| compound | system | functional | remark | result |
|---|---|---|---|---|
| 4H-SiC | O-F pair (O_i–F_i), in its lowest form at each charge | HSE | not checked against measurements | change in defect formation energy at -1.5% volumetric strain under hydrostatic deformation, charge state +1, Fermi level at the VBM 363 meV; change in defect formation energy at +1.5% volumetric strain under hydrostatic deformation, charge state +1, Fermi level at the VBM -350 meV; formation energy at -2% (001) biaxial strain relative to the unstrained crystal, charge state +1, Fermi level at the valence band maximum 931 meV; formation energy at +2% (001) biaxial strain relative to the unstrained crystal, charge state +1, Fermi level at the valence band maximum -699 meV; ΔE_form (-1% strain, uniaxial stress ∥ [100], q = +1, EF at VBM, most stable orientation) 173 meV; ΔE_form (+1% strain, uniaxial stress ∥ [100], q = +1, EF at VBM, most stable orientation) -153 meV |
| monoclinic HfO2 | N-Mg pair (N_O–Mg_Hf), in its lowest form at each charge | HSE | the supercell may bias an open shell's anisotropy; not checked against measurements | change in defect formation energy at -1.5% volumetric strain under hydrostatic deformation, charge state +2, Fermi level at the VBM 85 meV; change in defect formation energy at +1.5% volumetric strain under hydrostatic deformation, charge state +2, Fermi level at the VBM -114 meV; formation energy at -2% (001) biaxial strain relative to the unstrained crystal, charge state +2, Fermi level at the valence band maximum 105 meV; formation energy at +2% (001) biaxial strain relative to the unstrained crystal, charge state +2, Fermi level at the valence band maximum -305 meV; change in defect formation energy at -1% strain under uniaxial stress along [100], charge state +2, Fermi level at the VBM 11 meV; change in defect formation energy at +1% strain under uniaxial stress along [100], charge state +2, Fermi level at the VBM -29 meV |
| diamond cubic Si | Pt in an interstitial position, in its lowest form at each charge | HSE | - | hydrostatic strain-induced shift in formation energy for charge state q = 0 at ΔV/V = -1.5% 129 meV; hydrostatic strain-induced shift in formation energy for charge state q = 0 at ΔV/V = +1.5% -122 meV; change in defect formation energy at -2% biaxial strain in the (001) plane, most favorable orientation, charge state 0 218 meV; change in defect formation energy at +2% biaxial strain in the (001) plane, most favorable orientation, charge state 0 -204 meV; formation enthalpy change of the defect in charge state 0 with uniaxial loading along [110] to -1% strain, preferred orientation 44 meV; formation enthalpy change of the defect in charge state 0 with uniaxial loading along [110] to +1% strain, preferred orientation -52 meV |